Computed values

crystal	space group	theory	remark	ΔE_f [eV/atom]
Sn2BaTe3	P-3m1, #164	mBEEF	doubtful: it includes the strain energy of another functional's geometry	-0.76
W4Nb3Ta	I4mm, #107	r2SCAN	-	-0.05
Al4Sc2As5Se	C2, #5	PBEsol	-	-0.63
In2PSb	Amm2, #38	LDA	doubtful: it includes the strain energy of another functional's geometry	0.04
Ba2Sb3AsP2	P1, #1	PET-OMAD-S (machine-learned potential)	-	-0.53
Ba3SrCu2As2O2	Pm	r2SCAN	-	-1.59
BiPdHf	P-62m, #189	r2SCAN	-	-0.19
In7As3Sb4	R3m, #160	LDA	doubtful: it includes the strain energy of another functional's geometry	-0.12
Ga2CdSiAs4	I-42m, #121	r2SCAN	-	-0.32
AgCuAu2Sn2	Cmme	PET-OMAD-S (machine-learned potential)	-	-0.11
SnTe2	R-3m, #166	rev-vdW-DF2	-	-0.12
BaP3	C2/m, #12	PBEsol	-	-0.72
Al2GaIn3As5P	Cm, #8	LDA	doubtful: it includes the strain energy of another functional's geometry	-0.31
IrSc2	Fd-3m, #227	vdW-DF-cx	doubtful: it includes the strain energy of another functional's geometry	-0.77
Ni2PdPt2Fe2	C2/m, #12	rMS-RPBEl	doubtful: it includes the strain energy of another functional's geometry	-0.18
Bi3GaAl2Cd3Te3	Cm, #8	LDA	-	-0.18
SnTi2N	P6_3/mmc, #194	PBEsol	-	-1.23
Ga5AuTe8	P-42m, #111	SG4	-	-0.22
Au4Pd3	Immm, #71	r2SCAN	-	-0.11
Hf3NaO6	Cm, #8	vdW-DF	doubtful: it includes the strain energy of another functional's geometry	-3.24
InAgTeSe	Pc, #7	PET-OMat-S (machine-learned potential)	-	-0.36
AlGa3InP3As2	C222, #21	r2SCAN	-	-0.49
Ti12Ir2CuNi	Fm-3	r2SCAN	-	-0.36
Cs2SiH6	P-3m1	LDA	doubtful: it includes the strain energy of another functional's geometry	-0.32